Computed values

Ga5InN6 (No. 8), V_N^{0} (site 1 of 6), 36-atom supercell, elemental reference states by PBEsol+D3(BJ) (remark: doubtful: it includes the strain energy of another functional's geometry) => ΔEf 2.71 eV
CoFeB (No. 69), (110) face, 3.5 Å thick layer by GGA-PBEsol => ⟨dNN⟩ 1.965 Å, separation of the film's two opposite outermost atomic planes 2.471 Å, min. internuclear distance 1.833 Å
WTiO5 (No. 31), (100) face, 3.8 Å thick layer by GGA-PBE => CBM depth below vacuum 4.25 eV
HfZrCN (P3m1), neutral H interstitial, 36-atom cell, from the pure elements by GGA-PBEsol => ΔEf 0.46 eV
Na4Br3Cl (No. 221), Te_Br, 16.7% Te doping by GGA-PBE => unit cell dimension a 6.041 Å, avg. dopant–NN distance (6 neighbors) 3.104 Å, change in cell volume per atom 3.803 %
Al3Rh2Ir (No. 164) by GGA-PBEsol (remark: doubtful: it includes the strain energy of another functional's geometry) => energy relative to the composition-weighted average of IrAl and RhAl in their Pm-3m forms -2.125 meV/atom
AlCuAg (No. 44), (100) face, 9.1 Å thick layer by r2SCAN meta-GGA => work function 4.28 eV
luzonite Ga3AlAs4 by HSE06@PBE => calculated max. energy gap near EF 1.611 eV, calculated HOMO-LUMO gap 1.611 eV [lab value: Ga0.75Al0.25As (alloy, F-43m): band gap = 1.81 eV (film, 300 K, direct, reflectivity)]
Ga2SeS (No. 160), free-standing 2D crystal, 1 ML by MACE-MPA-0+D3(BJ) (machine-learned potential) => heat of formation -0.60 eV atom⁻¹
Al2Zn2Pt7Pd5 (No. 121) by r2SCAN meta-GGA => density of states N(E) averaged over approximately EF ± 0.4 eV 0.715 states/eV per atom
Sn2TeS2Se (Cm), sheet, 2 layers by DFT-LDA (remark: doubtful) => work function 5.64 eV
In3Al2GaP3As3 (P31m) by PET-OMat-S (machine-learned potential) => Hill shear modulus 32.31 GPa, aggregate Young's modulus Y (VRH) 82.24 GPa, largest normal-mode wavenumber at the simulation cell's Brillouin-zone center 357.4 cm-1, energy relative to the composition-weighted average of InGaPAs and InAlPAs in their P3m1 forms 0.507 meV/atom, Hill-averaged Poisson ratio 0.273, empirically estimated Vickers hardness 4.878 GPa
Ag3Zn (Pm-3m) by PBE+SOC => density of states N(E) averaged over approximately EF ± 0.2 eV 0.270 states/eV per atom, Fermi velocity averaged over the Fermi surface 12.31 10⁵ m/s
As2Se3, free-standing 2D crystal by HSEsol => calculated max. energy gap near EF 1.241 eV, calculated HOMO-LUMO gap 1.241 eV
Mg2Zn3O5 (Imm2) by SevenNet-l3i5 (machine-learned potential) => Hill shear modulus 40.85 GPa, aggregate Young's modulus Y (VRH) 110.4 GPa, Hill-averaged Poisson ratio 0.351
CaLi2GeO4 (No. 121), (100) face, 7.7 Å thick layer by GGA-PBEsol => surface energy σ 1.06 J m⁻²